Computed values

| Crystal | Case | Functional | Remark | Result |
|---|---|---|---|---|
| H2SO4-mediated Si–O bond scission in the SiO2 model cluster Si(OSiH3)3-OH in water | 1 M pre-complexed etchant, +3 explicit H2O, associative route | ωB97M-V/C-PCM//B3LYP-D4 | this method missed its lab check | Gibbs free energy of the reactant complex relative to the separated reactants at 25 °C 20.5 kJ mol⁻¹; first transition-state free energy with respect to infinitely separated reactants (silicon–oxygen bond formation and hydrogen transfer, 25 °C) 66.0 kJ mol⁻¹; free energy of the adduct intermediate relative to the isolated reactants at 25 °C 62.7 kJ mol⁻¹; free-energy change from the separated reactants to the second transition state (Si–O bond scission accompanied by hydrogen transfer) at 25 °C 63.7 kJ mol⁻¹; relative free energy of the product complex (PC) at 25 °C, with the sum of the isolated reactants set to zero 12.5 kJ mol⁻¹ |
| aqueous-phase hydrolysis of the Si-O linkage by water in the SiF3-OSiH3 cluster representing SiO2 | microsolvated by 3 additional waters, in pure water, associative channel | ωB97M-V/C-PCM//B3LYP-D4 | this method missed its lab check | Gibbs free energy of the reactant complex relative to the separated reactants at 25 °C 22.3 kJ mol⁻¹; ΔG of TS1 for Si-O bond formation at 25 °C with respect to the separate reactants 32.2 kJ mol⁻¹; free-energy difference at 25 °C (first intermediate, an adduct, minus separated reactants) 19.5 kJ mol⁻¹; ΔG of the second intermediate vs. separated reactants (adduct, 25 °C) 18.6 kJ mol⁻¹; ΔG(TS3, Si–O cleavage + H transfer) vs. separated reactants at 25 °C 34.5 kJ mol⁻¹; relative free energy of the product complex (PC) at 25 °C, with the sum of the isolated reactants set to zero 27.9 kJ mol⁻¹ |
| splitting of the silicon–hydrogen bond of SiH(SiH3)2–H (a cluster mimicking silicon) by NH3 dissolved in water | 1 M etchant, +3 explicit H2O, direct reaction, no adduct formed | r2SCAN-D4/SMD//B3LYP-D4 | this method missed its lab check | Gibbs free energy of the reactant complex relative to the separated reactants at 25 °C 29.0 kJ mol⁻¹; free energy at 25 °C of the bond-cleaved intermediate with a new group on the centre, relative to the isolated reactants 143.2 kJ mol⁻¹; relative free energy of the product complex (PC) at 25 °C, with the sum of the isolated reactants set to zero 20.5 kJ mol⁻¹ |
| aqueous oxidation of the Si-Si bond of SiH(SiH3)2-SiH3 (a cluster model of silicon) by H2O2 with H3O⁺ | 3 extra explicit H2O, preassociated etchant at 1 mol/L, concerted oxidation | ωB97M-V/SMD//B3LYP-D4 | this method missed its lab check | Gibbs free energy of the reactant complex relative to the separated reactants at 25 °C 23.7 kJ mol⁻¹; Gibbs energy of the transition state relative to the separated reactants (2 Si-O bonds form, Si-Si breaks, O-O breaks and 2 H transfers, 25 °C) 142.5 kJ/mol; relative free energy of the product complex (PC) at 25 °C, with the sum of the isolated reactants set to zero -466.8 kJ mol⁻¹ |